* Co-doped Σ9 (114)[1-10] symmetric tilt grain boundary in fcc Ir, replacing Ir, 0.8 solute atoms per nm²: r2SCAN + Landauer transport (remark: this method missed its lab check on pure metals' clean boundaries; a lower structure may exist; what a magnetic solute adds depends strongly on the functional; the functionals differ on the solute's moment; may not be converged) ΔRA relative to the clean boundary 0.013 fΩ m², resistance-area product 0.563 fΩ m², mean electron reflection probability 53.5 %, areal Landauer conductance 0.9503 ×10¹⁵ S/m²
* dimer-reconstructed Si0.5Ge0.5(100) bearing OH on Si and H on Ge in all dimers, in an alternating left-right pattern along the row, Cl atom (bonded to Si of the surface) of reacted Cl2 (split into Cl (on Ge) and Cl (on Si)), surface concentration Γ = 0.82 nm⁻²: r2SCAN ΔSCF on r2SCAN+rVV10 geometries (remark: one random arrangement of the alloy; other products may be lower) Cl 2p3/2 BE (vs. E_vac of the adsorbate-free surface, one-point calibration to experiment) 203.67 eV
* amorphous-phase Ga2O3, Ga atom (bonded to 4 O; 3.40 Å from the defect) at interstitial H (charge -1; as a hydroxyl; nearest metals Ga at 2.5 Å, Ga at 2.6 Å, Ga at 2.9 Å, Ga at 3.2 Å and Ga at 3.2 Å): HSE06 on r2SCAN geometries (remark: such values missed their lab check; a learned potential made the glass; it may ionize in a larger cell; metals trap two of the electrons) ⁷¹Ga quadrupolar coupling constant C_Q -18.4 MHz
* Be+Ti co-substituted rocksalt AlN (cation-site fractions: 12.5% Be, 12.5% Ti), zero stress, one Al36Be6Ti6N48 special quasirandom structure (SQS): r2SCAN (remark: not checked against measurements) unit-cell parameter a 4.060 Å
* baddeleyite-type hafnia, substitutional N impurity at the O site next to a substitutional Nb impurity at the Hf site, q = 0, 4-fold coordinated O site, host O–Hf bond lengths 2.14–2.25 Å: r2SCAN Bader charge of one O atom 4.7 Å from the defect center -1.29 e
* P out-diffusion at the Si-terminated C49-TiSi2(021) surface, axes a < c < b, 1.2 P atoms/nm², from its most stable site up to 2.37 Å deep to that on the surface: BEEF-vdW on rescaled rev-vdW-DF2 geometries (remark: not checked against measurements; the real surface would probably be partly covered by its own adatoms; a host atom moved far off its site; metastable, as a structure with a displaced host atom lies over 1 eV lower; the saddle leads to a state with a displaced host atom; not the effective barrier, as the route passes a lower minimum that would trap the atom) energy of the saddle point relative to the starting site, without zero-point energy 0.05 eV
* bare Ru(0001), ordered monolayer of the carboxylic acid C7H5F9O2 (R-COOH → RCOO* + ½ H2, R = 1H,1H,2H,2H-perfluorohexyl), 2.27 molecules per nm², 1 per cell: rev-vdW-DF2 number of gauche torsions along the tails, N_g 0 per cell, mean number of adsorbate–substrate bonds 2 per molecule, avg. bond length, adsorbate O to substrate Ru 2.09 Å
* aluminum nitride (AlN), substitutional Sc impurity at the Al site next to a N interstitial, charge +1, spin 1, about Cs symmetry, nucleus: N with 1 N at 1.26 Å, 2 Al at 1.91 Å and 1 Sc at 2.44 Å, part of the defect, 1.26 Å from the atom with the most spin: r2SCAN on HSE06 geometries (remark: in a test radical the isotropic part was over 25% off the all-electron value) isotropic hyperfine parameter A_iso of ¹⁴N 17.2 MHz, dipolar hyperfine coupling T of ¹⁴N (A∥ = A_iso + 2T) -9.72 MHz